{"compound": "Ag7Pb3", "space_group": "C2/m, No. 12", "system": "at 2.5 gigapascals", "method": "SevenNet-l3i5 (machine-learned potential)", "volume [Å³ per atom]": 21}
{"compound": "Ba2Nb5O9", "space_group": "P4/mmm, No. 123", "system": "under biaxial strain of +2% in the (001) plane", "method": "DFT (PBEsol)", "density of states within about 0.4 eV of the Fermi level [states/eV per atom]": 0.215, "energy relative to the unstrained cell [meV/atom]": 13.71, "mean in-plane stress, positive in tension [GPa]": 8.047}
{"compound": "BaRh2S6", "space_group": "P-31m", "method": "DFT (PBEsol)", "energy of formation [eV per atom]": -0.6}
{"compound": "K2CdCl2Br2", "space_group": "I4/mmm", "method": "DD-RSH-CAM", "theoretical band gap [eV]": 5.8}
{"compound": "CrPd2Ag", "space_group": "P4/mmm, No. 123", "method": "DFT (PBEsol)", "bulk modulus [GPa]": 161}
{"compound": "ordered SnSe0.5Te0.5", "space_group": "Cm, No. 8", "system": "-0.5% uniaxial strain parallel to [100]", "method": "B3LYP", "theoretical band gap [eV]": 1.2}
{"compound": "SbScO3", "space_group": "R3m, No. 160", "method": "HSE06 hybrid DFT", "theoretical band gap [eV]": 4.7}
{"compound": "Sr3RuFe2O9", "space_group": "P-3m1, No. 164", "system": "under biaxial strain of +1% in the (11-20) plane", "method": "HSE06 hybrid DFT", "largest spin moment on one atom [μB]": 3.965}
{"compound": "BaLa2O4", "space_group": "Cmcm", "method": "DFT (PBEsol)", "mean electron mass [electron masses]": 0.75}
{"compound": "Ag2Ga2SSe3", "space_group": "P1", "system": "P1 order with 58% unlike pairs", "method": "TASK", "theoretical band gap [eV]": 0.4}
{"compound": "molybdenum oxydibromide", "space_group": "C2/m, No. 12", "system": "under biaxial strain of +3.6% in the (100) plane", "method": "DFT-LDA", "volume [Å³ per atom]": 21}
{"compound": "C5FeO5", "space_group": "C2/c", "system": "+2% biaxial strain in the (001) plane, other dimensions held", "method": "evGW0@r²SCAN", "theoretical smallest direct gap [eV]": 6.924}